| Formula | Space group | Case | Theory | Remark | Result |
|---|---|---|---|---|---|
| the reaction Mo(CH2CHCH2)Cp(CO)2* + O* → MoCp(CO)2* + CH2CH(CH2)O* on Mo(321) precovered with 10.8 O per nm² | - | 1.67 nm² cell | optB88-vdW//rev-vdW-DF2 | the same calculation in rev-vdW-DF2 missed its lab check on clean surfaces' barriers; an adsorbed state may be short-lived; it may split as it lands; the barrier may be far too high, as the path may not begin at the reactant's lowest pose; the surface itself rearranges; the program warned about an electronic state; the layer rearranges into a higher form than its reference, and a lower one may exist; the path's real top is probably higher; only an estimate, as no saddle converged; further bonds break past the saddle | activation barrier from the separately adsorbed reactants 4.56 eV |
| c-BN | - | Si replacing B adjacent to Si replacing B, charge 0, atom: B with 4 N at 1.57 to 1.58 Å, 2.4 Å from the defect | r2SCAN ΔSCF | such values missed their lab check, which had only other elements | core-level B 1s binding-energy shift (relative to the perfect crystal) 0.19 eV; initial-state part of the B 1s shift (relative to the perfect crystal) 0.34 eV; final-state (screening) part of the B 1s shift (relative to the perfect crystal) -0.15 eV |
| zinc-blende GaAs | F-43m | O on As's site next to interstitial H, net spin 0 μB at charge +2 and 1 μB at charge +1 | HISS | one charge is never the lowest (negative U); this method missed its lab check | transition level above valence band (+2/+1) 0.75 eV; transition level below conduction band (+2/+1) 0.97 eV |
| zinc-blende ZnS | F-43m | interstitial Ar | HSE06 | - | distance from the Ar atom to its nearest neighbour, Zn (charge +2) 2.53 Å |
| Co(CH$_{2}$CHCH$_{2}$)(CO)$_{3}$ on the Co/Si-terminated (100) surface of CoSi at an initial Cl coverage of 6.4 atoms nm⁻² | - | slab area 1.56 × 10⁻¹⁴ cm² per cell | rev-vdW-DF2 | the surface itself rearranges; the layer rearranges into a higher form than its reference, and a lower one may exist | longest C-O bond length within the adsorbate 1.25 Å |
| reaction Rh(C2H4)2(acac)(g) + 1/2 CH3OH(g) → Rh(s) + Hacac(g) + 2 C2H4(g) + 1/2 HCHO(g) | - | Hacac: acetylacetone (enol), acac: acetylacetonate | ωB97M(2) with measured sublimation enthalpies | the same calculation in ωB97M-V missed its lab check | reaction enthalpy at 298 K 0.39 eV |
| thermal ALD of Ru on Ru(0001) using RuH$_{2}$(PF$_{3}$)$_{4}$ and CH$_{3}$OH | - | doses: 10 Pa for 2 s then 100 Pa for 10 s, with 5 s purges | a mean-field microkinetic model on r2SCAN+rVV10//rev-vdW-DF2 (worse than guessing on published processes) | this model missed its lab check; no growth of Ru, with solid C favoured; that may be false, as this functional puts deposition too far uphill; a gap in growth may be false, as a full layer can jam in the model | net Ru growth per cycle (300 °C) 0.00 atoms/nm² |
| amorphous GaZnO_x (Ga/Zn = 1/2) | - | Ga atom (neighbours O at 1.82, 1.84 and 1.86 Å; H at 1.68 Å; nearest metal Zn at 2.77 Å; 1.68 Å from the defect) at an O vacancy with one H 4.0 Å away (charge -1; as H on metal; the missing O was bonded to 1 Ga and 2 Zn; the metals nearest to the vacant site are Zn at 1.4 Å, Zn at 1.7 Å, Ga at 2.1 Å, Ga at 3.1 Å and Zn at 3.2 Å) | r²SCAN | not checked against measurements; a learned potential made the glass; metals trap two of the electrons, and in HSE06 such forms are almost never as stable as charge +1; without the cell's charged background, about 0.2 eV higher per unit of positive charge; with the core hole its sign may differ | initial-state Ga 1s binding-energy shift (relative to its element's mean in the defect-free film) 0.29 eV; initial-state Ga 1s binding-energy shift (relative to the same atom without the defect) 0.77 eV |
| α-Al2O3 | R-3c | C on O's site next to Ca on Al's site, charge 0, spin 1/2, about C1 symmetry, nucleus: Al with 5 O at 1.77 to 2.20 Å and 1 C at 1.94 Å, 1.94 Å from the atom with the most spin | HSE06 | this charge is never the stable one; the isotropic part lacks core polarization | principal ²⁷Al hyperfine value (smallest in size) 87.3 MHz; principal ²⁷Al hyperfine value (middle in size) 87.9 MHz; principal ²⁷Al hyperfine value (largest in size) 118 MHz |
| TS2 structure on the Si–O cleavage pathway of Si(OH)F$_{2}$-OSiH$_{3}$ (a molecular model of SiO$_{2}$) reacting with H$_{3}$PO$_{4}$ in water | - | no further explicit waters, etchant at 1 mol/L, associative path; at this point: H transfer | B3LYP-D4/C-PCM | - | Si-O distance (bond to the leaving group) 1.803 Å; magnitude of the imaginary frequency 567 cm-1 |
| amorphous oxide with a metal composition of In:Ga:Zn = 4:1:1 | - | Zn atom (bonded to 5 O at 1.97 to 2.27 Å), pristine, quenched model 7 | r²SCAN | such values missed their lab check; a learned potential made the glass | quadrupole coupling C_Q of ⁶⁷Zn -16.3 MHz; field-gradient asymmetry η 0.45 |
| α-cristobalite SiO2(101) with 4.9 single silanols per nm² | - | O atom (in C9H17N2O3Zr; bonded to H and O; donating an H bond to O) of the adsorbed product of the step O-Zr(C5H5)(NMe2)2* + O3 → O-Zr(C5H5)(NMe2)(NMeCH2-OOOH)* (earlier: ZrCp(NMe2)3 binds at O-H and loses NMe2 as HNMe2), coverage 0.61 per nm² | r2SCAN on r2SCAN+rVV10 geometries | the product may have lower forms | Bader charge of O (ground state) -0.64 e |
| amorphous In-Ga-Zn oxide (In:Ga:Zn = 5:1:6) | - | O atom (bonded to 3 In and 1 Zn; 2.66 Å from the defect) at an O vacancy with one H 3.2 Å away (charge -1; as H on metal; the missing O was bonded to 1 In, 1 Ga and 1 Zn; the metals nearest to the vacant site are In at 1.7 Å, In at 2.0 Å, In at 2.3 Å, Zn at 2.3 Å and Zn at 3.7 Å) | r²SCAN | such values missed their lab check; a learned potential made the glass; the structure isn't a minimum in HSE06; metals trap two of the electrons, and in HSE06 such forms are almost never as stable as charge +1 | quadrupole coupling C_Q of ¹⁷O 2.61 MHz; field-gradient asymmetry η 0.72 |
| Co | Fm-3m | adsorbed atomic Cl on the (111) surface, unreconstructed, with the B step (close-packed, with a triangular microfacet), on the vicinal (332) surface with terraces 11.3 Å wide, one Cl per 7.3 Å of step, with Cl at the step, bonded to 1 Co of the step's edge and 1 Co of the terrace | PBEsol | - | magnetic moment of Cl 0.1 μB |
| amorphous GaZnO_x (Ga/Zn = 2/1) | - | Zn atom (bonded to 4 O; 3.88 Å from the defect) at an O vacancy holding one H (charge -1; as H on metal; the missing O was bonded to 3 Ga; nearest metals Ga at 1.2 Å, Ga at 1.8 Å, Ga at 2.8 Å, Ga at 2.9 Å and Zn at 3.5 Å) | LAK on r2SCAN geometries | such values missed their lab check; a learned potential made the glass; metals trap two of the electrons | quadrupole coupling C_Q of ⁶⁷Zn -19.0 MHz |
| YF$_{3}$(010) with a single YF$_{3}$ unit added | - | reaction Y* + F* + Al(CH3)3(g) → Y(CH3)* + AlF(CH3)2(g) at the added Y atom (originally bonded to 6 F), periodic surface cell, 1.66 nm² in area | ωB97M-V//r2SCAN+rVV10 | not checked against measurements | reaction energy of the ligand's uptake 0.61 eV |
| HfZrO$_{4}$ | Pc | C replacing O adjacent to N replacing O, polar orthorhombic phase, Hf and Zr in alternate (001) planes, charge +3, at a 4-fold site of O and a 3-fold site of O, C1 symmetry, local vibrational mode: the 2nd highest of 3, mainly a stretch of O-C | HSE06 at r2SCAN's lattice | its lab check passed, but had no case like this; the structure may be metastable in r2SCAN | harmonic wavenumber 1131 cm-1 |
| amorphous InZnO_x (In/Zn = 1/3) | - | O atom (bonded to 2 In and 2 Zn; 3.83 Å from the defect) at interstitial H (charge +1; as a hydroxyl; nearest metals Zn at 2.3 Å, Zn at 2.4 Å, In at 2.6 Å, In at 2.8 Å and In at 2.9 Å) | HSE06 on r2SCAN geometries | such values missed their lab check; a learned potential made the glass | quadrupole coupling C_Q of ¹⁷O -1.53 MHz |
| clean Pt(111) | - | ordered monolayer of the carboxylic acid C19H38O2 (R-COOH → RCOO* + ½ H2, R = octadecyl), surface density 4.28 molecules per nm², 2 in each cell | optB88-vdW on rev-vdW-DF2 geometries | not checked against measurements | reaction energy per molecule (from the uncoated surface and the gas, negative if favourable) -2.40 eV |
| SiHCl$_{3}$/Mo$_{3}$Si(110) (Si-terminated, Si precoverage 8.9 nm⁻²) | - | slab area 1.35 × 10⁻¹⁴ cm² per cell | RPBE//rev-vdW-DF2 | the same calculation in rev-vdW-DF2 missed its lab check on clean surfaces | adsorption energy (negative if bound) 0.24 eV |
| gaseous SnF4(SMe2) | - | name: (dimethyl sulfide)tetrafluorotin | binary-encounter-Bethe (BEB) theory on G0W0 levels//ωB97X-D3(BJ) | not checked against measurements | total electron-impact ionization cross section at 12 eV 0.0665 Å²; total electron-impact ionization cross section at 15 eV 0.648 Å²; total electron-impact ionization cross section at 20 eV 3.78 Å²; total electron-impact ionization cross section at 30 eV 9.25 Å²; total electron-impact ionization cross section at 50 eV 14.5 Å²; total electron-impact ionization cross section at 70 eV 16.3 Å² |
| GaN(0001) with a 3/4 ratio of F to top-layer Ga, after replacement of 1.9 N per nm² with 3 F per N | - | removal of one surface atom as GaF3(g), periodic surface cell, 1.05 nm² in area | r2SCAN+rVV10 | not checked against measurements; an upper bound; the polar slab has an unscreened field | removal energy (at the easiest site found, with any ligands taken from the surface) 4.94 eV |
| orthorhombic HfO$_{2}$ | Pca2$_{1}$ | Si replacing Hf, spin state with total moment 1 μB for defect charge -1 and 0 μB for defect charge -2 | HSE06 | such values missed their lab check | relaxation energy (charge -1, from the geometry of charge -2) 1.38 eV; Huang Rhys factor (charge -1, from the geometry of charge -2) 31; effective phonon energy (charge -1, along the -1/-2 configuration coordinate) 40 meV; relaxation energy (charge -2, from the geometry of charge -1) 1.12 eV; Huang Rhys factor (charge -2, from the geometry of charge -1) 27; effective phonon energy (charge -2, along the -1/-2 configuration coordinate) 36 meV |
| amorphous Si$_{40}$O$_{70}$ cell representing SiOₓ at x = 1.75 | - | one N2 molecule, most stable site in a single supercell, center 3.23 Å from the nearest unperturbed host atom, shortest guest–host distance d(N–O) = 3.11 Å, static | r2SCAN+rVV10 | the glass is a bond-switching model | Bader charge of the molecule -0.01 e; bond length in the molecule 1.112 Å; largest displacement of an atom of the glass 0.03 Å; strain energy of the glass 0.00 eV |
| heavily arsenic-doped AlN (P63mc, 2.78% of the nitrogen replaced, 1.3×10²¹ dopant atoms/cm³) | - | periodically repeated neutral dopants, lattice constants fixed at the undoped r2SCAN values, no SOC | r²SCAN | not checked against measurements; the valence band edge is ill-defined | calculated mean energy of the impurity band in the gap (above the valence band edge) 0.80 eV; calculated bottom of the impurity band in the gap (above the valence band edge) 0.47 eV; calculated top of the impurity band in the gap (above the valence band edge) 1.08 eV; filling of the impurity band in the gap 100 %; share on As of the impurity band in the gap 37 %; share on As's neighbors of the impurity band in the gap 14 % |
| the reaction SiH4* + F* → SiH3* + HF* on Si-terminated NbSi2(10-12) precovered with 16.3 F per nm² | - | 1.53 nm² cell | optB88-vdW//rev-vdW-DF2 | the same calculation in rev-vdW-DF2 missed its lab check on clean surfaces' barriers; the layer has a lower arrangement that the search missed; the surface itself rearranges; the layer rearranges into a higher form than its reference, and a lower one may exist; may include a further rebuilding of the surface; only an estimate, as no saddle converged; it binds differently on the clean surface | energy of the transition state less that on the clean surface, both relative to the gas 2.02 eV |
| amorphous In-Ga oxide (In:Ga = 1:2) | - | In atom (bonded to 5 O at 2.05 to 2.19 Å), defect-free, quenched sample 3 | r²SCAN | such values missed their lab check, which had only other elements; a learned potential made the glass | quadrupole coupling C_Q of ¹¹⁵In 171 MHz; field-gradient asymmetry η 0.31 |
| Hf(NH)F$_{2}$* + H* -> Hf(NH)F* + HF* on Hf/N-terminated HfN (100) | - | - | r2SCAN+rVV10//rev-vdW-DF2 | the same calculation in rev-vdW-DF2 missed its lab check; freeing the products takes more than this barrier; a lower minimum lies just before the saddle; a reactant or product has no intact minimum | activation barrier from the separately adsorbed reactants 3.03 eV |
| the reaction Al(CH3)2Cl* → Al(CH3)Cl* + CH3* on Al-terminated D023-ZrAl3(110) | - | - | harmonic transition-state theory on optB88-vdW//rev-vdW-DF2 | the same calculation in rev-vdW-DF2 missed its lab check on barriers; no saddle, as the path falls straight to the products | log10 of the forward rate constant in s⁻¹ (200 °C) 13.0; log10 of the forward rate constant in s⁻¹ (300 °C) 13.1; log10 of the forward rate constant in s⁻¹ (400 °C) 13.1; log10 of the backward rate constant in s⁻¹ (300 °C, per site at unit coverages) 11.5; log10 of the reaction probability per collision from the gas (300 °C) 0.0 |
| Ti(N(CH3)2)2Cl adsorbed on Si/Ti-terminated C54-TiSi2(131) (axes a < b < c) | - | - | r2SCAN+rVV10//rev-vdW-DF2 | the same calculation in rev-vdW-DF2 missed its lab check | formation energy (against Ti(s), CH4(g), NH3(g), HCl(g) and H2(g)) -2.08 eV |
| cristobalite-like GeSe2 | I-42d | Pd on Ge's site | r2SCAN+rVV10 with HSE06 band edges | such peaks were too low in GaN | emission peak if radiative (electron capture at charge 0) 1.25 eV |
| diamond cubic Si | Fd-3m | Au on Si's site next to S on Si's site, in its lowest form at each charge | r²SCAN | - | relaxation volume (charge 0) 2.8 Å³; slope of the formation energy with tensile biaxial strain in the (001) plane (charge 0, minimum over orientations) -67 meV/%; slope of the formation energy with tensile biaxial strain in the (001) plane (charge 0, maximum over orientations) 1 meV/%; slope of the formation energy with tensile strain under uniaxial stress along [110] (charge 0, minimum over orientations) -50 meV/%; slope of the formation energy with tensile strain under uniaxial stress along [110] (charge 0, maximum over orientations) 30 meV/% |